Within DFT-PBEsol, Fe2Pd2Ni5 [C2/m] (+3% biaxial strain in the (010) plane, other dimensions held) is found to have a density of states within about 0.2 eV of the Fermi level of 0.866 states/eV per atom, a spin polarisation near the Fermi level of -63.67 %, a largest spin moment on one atom of 2.979 μB, an energy relative to the unstrained cell of 27.07 meV/atom and a mean in-plane stress, positive in tension of 11.44 GPa.

YAgAl [C2/m] was studied in DFT-PBEsol (remark: without LO-TO splitting), where its top optical phonon equals 324 cm⁻¹.

pyrite IrO2 (-3% biaxial strain in the (001) plane) was studied in DFT (r2SCAN), where its density equals 13.04 g/cm³, its mean distance to the nearest neighbour equals 1.979 Å, its shortest distance from Ir to its first shell of neighbours equals 1.979 Å, its longest distance from Ir to its first shell of neighbours equals 2.001 Å and its strain normal to the (001) plane equals 3.049 %. In the lab, unstrained IrO2 (tetragonal, P42/mnm) shows a density of 11.66 g/cm³.

Within DFT (r2SCAN), AlN6Sc4Y [P3m1] is found to have a volume of 11.4 Å³ per atom.

Within PET-OMAD-S (machine-learned potential), AgPd4 [R-3m] (-2% uniaxial strain along [11-20]) is found to have a volume of 14.8 Å³ per atom.

Within hybrid DFT (HSE06), AsP3Si2Zn2 [C2] is found to have a volume of 19.7 Å³ per atom.

AuCsF4 [P4/mmm] was studied in DFT (LDA), where its density of states within about 0.2 eV of the Fermi level equals 0.157 states/eV per atom.

Within MS2, CrGaPt2 [P4/mmm] (remark: doubtful: it includes the strain energy of another functional's geometry) is found to have an energy of formation of -0.49 eV per atom.

BrF3PdTl2 [Amm2] was studied in DFT-PBEsol (remark: doubtful), where its mean electronic relative permittivity equals 4.314 and its long-wavelength refractive index (mean over directions) equals 2.077.

Co4PtW [F-43m] was studied in TM, where its net moment equals 0.83 μB per atom.

Pb3Nb2HfO9 [P-3m1] was studied in hybrid DFT (HSE06), where its volume equals 13.5 Å³ per atom.

Within hybrid DFT (HSE06), PuSi [Pm-3m] (remark: doubtful; without LO-TO splitting) is found to have a top optical phonon of 209 cm⁻¹.

Within DFT (r2SCAN), HfZrTi2Fe2Ru2 [P-4m2] is found to have a volume of 15.0 Å³ per atom.

C2UV [Pnma] (+0.75% uniaxial strain along [001]) was studied in DFT (r2SCAN), where its density of states within about 0.4 eV of the Fermi level equals 0.930 states/eV per atom, its energy relative to the unstrained cell equals 0.652 meV/atom and its uniaxial stress, positive in tension equals 2.579 GPa.

Within AM05, IrO8SbTl2 [Cmmm] is found to have a net moment of 0.11 μB per atom.

GdNiO2 [P4/mmm] (at 8 GPa) was studied in DFT-PBEsol, where its volume equals 11.0 Å³ per atom.

BN2Sc [R3m] was studied in GW (G₀W₀@HSE06), where its calculated band gap equals 3.97 eV.

Co5W [Cmmm] (-1.2% biaxial strain in the (001) plane) was studied in DFT-PBEsol, where its net moment equals 0.58 μB per atom.

Within hybrid DFT (HSE06), Li3UO4 [I4/mmm] is found to have a net moment of 0.12 μB per atom.

In3Pd4Sn3 [Pm] was studied in hybrid DFT (HSE06), where its calculated band gap equals 0.00 eV.

PdAl2F5 [P4/mmm] was studied in DFT (r2SCAN), where its volume equals 17.6 Å³ per atom.

LiLuO2 [P63/mmc] was studied in HSEsol, where its calculated smallest direct gap equals 4.412 eV.

Within r2SCAN+rVV10, C4OV4W [R-3m] is found to have a density of states within about 0.2 eV of the Fermi level of 0.635 states/eV per atom.

Within DFT (r2SCAN), CaBi2SnO6 [R3] is found to have a lattice constant a of 5.894 Å, a lattice constant c of 14.80 Å, a density of 7.526 g/cm³ and a mean distance to the nearest neighbour of 2.150 Å.